First-principles data

TiPdNiAl(1 1 0) slab (F-43m, no. 216), 6.4 Å film | vdW-DF-cx | theoretical band gap: 0.00 eV
InNiO3 (Pnma, no. 62) | HSE06 | theoretical band gap: 0.00 eV
Y2Pt4InAl, (10-10)-oriented film, about 8 Å thick, with Ni for the outermost Pt | PBEsol | theoretical band gap: 0.00 eV
CoPd2(0 0 1) slab (Immm, no. 71), 8.1 Å film | PBEsol+DMFT | theoretical band gap: 0.00 eV